Simulation summary

A (112̄0)-oriented surface of La1 P1 Pd1 [P6₃/mmc, No. 194] (d_slab = 8.5 Å) was studied in PET-MAD-S 1.6 (machine-learned potential), where its surface energy σ equals 1.30 J/m^2.
A (100)-oriented surface of Mg2 Si1 [P4/nmm, No. 129] (d_slab = 8.3 Å) was studied in DFT-PBEsol, where its surface energy σ equals 0.81 J/m^2.
A (010)-oriented surface of Cl2 K1 [C2/m, No. 12] (d_slab = 8.6 Å) was studied in PET-OMat-S (machine-learned potential), where its surface energy σ equals 0.25 J/m^2.
Within PET-OMAD-S (machine-learned potential), a (101)-oriented surface of Hf1 Nb5 Ta4 [P4/mmm, No. 123] (d_slab = 12.9 Å) is found to have a surface energy σ of 2.38 J/m^2.
A (010)-oriented surface of S2 Sc2 Te1 [Immm, No. 71] (d_slab = 12.6 Å) was studied in DFT (LDA) (remark: doubtful: it includes the strain energy of another functional's geometry), where its surface energy σ equals 0.55 J/m^2.
The (001) surface of Hf3N4 [C2/m] (5.4 Å film) was studied in HSEsol (remark: doubtful: it includes the strain energy of another functional's geometry), where its surface energy σ equals 1.57 J/m^2.
The (101) surface of Hf4NiAl [P4/mcc] (8.1 Å film) was studied in PET-OMat-S (machine-learned potential), where its surface energy σ equals 1.72 J/m^2.
Within r²SCAN+D3(BJ)+SOC, a (101̄0)-oriented surface of As1 Bi2 Se1 [R3̄m, No. 166] (d_slab = 10.6 Å) (remark: doubtful: it includes the strain energy of another functional's geometry) is found to have a surface energy σ of 0.48 J/m^2.
A (110)-oriented surface of Mo5 Ta4 W1 [P4/mmm, No. 123] (d_slab = 6.8 Å) was studied in EAM (force field), where its surface energy σ equals 2.20 J/m^2.
Within DFT (r2SCAN), a (001)-oriented surface of V2 W5 [C2/m, No. 12] (d_slab = 6.9 Å) is found to have a surface energy σ of 4.01 J/m^2.
A (100)-oriented surface of Ca1 Rh1 Si1 [P4/nmm, No. 129] (d_slab = 8.2 Å) was studied in DFT (LDA) (remark: doubtful: it includes the strain energy of another functional's geometry), where its surface energy σ equals 1.39 J/m^2.
A (112̄0)-oriented surface of Nb1 Ta1 W4 [P3̄m1, No. 164] (d_slab = 6.8 Å) was studied in DFT-PBEsol, where its surface energy σ equals 3.37 J/m^2.